crystal, space group, case, method, remark, average DOS within approximately ±0.4 eV of the Fermi level [states/eV per atom]
MgInAl, P4/nmm, "neutral In vacancy defect (Vac_In), 54-atom cell", DFT-HSE06, doubtful, 0.409